DFT results

Crystal & Space group & System & Theory & Remark & Result \\
\hline
potassium dodecafluoro-closo-dodecaborate (K2B12F12) & C2/c, monoclinic & (011) surface plane, top layer F (out of B2F), then a half-occupied layer of F, F (out of 3 F), B, B, BF, F, 2 F (out of 3 F), a half-occupied layer of F, 2 B (out of B2F) and BF, from the bulk band edges & HSE06 & - & electron affinity χ 4.21 eV \\
lithium hafnate (Li2HfO3) & C2/c, monoclinic & carbon replacing oxygen, Wyck. 8f, x/a = 0.23, y/b = 0.42, z/c = 0.51 & HSE06 & further charges may be stable & (4+/0) CTL above the VBM 2.88 eV; (4+/0) CTL below the CBM 3.14 eV; (0/−) CTL above the VBM 3.37 eV; (0/−) CTL below the CBM 2.65 eV; (−/2−) CTL above the VBM 3.63 eV; (−/2−) CTL below the CBM 2.39 eV \\